DFT results

[rev-vdW-DF2] α-cristobalite SiO2(101) surface with 4.9 single silanol groups per nm², band of the Si-O stretch of OH bonded to Si (one mode per cell) at the reacting site after the step B-O-H* + Hf(NMe2)4 → B-O-Hf(NMe2)3* + HNMe2 (earlier: BCl3 binds at O-H and loses Cl as HCl, then H2O replaces the grafted group's Cl with OH, releasing HCl (twice)), 1.6 nm² cell (remark: the product may have lower forms): mean length of the stretching bonds = 1.620 Å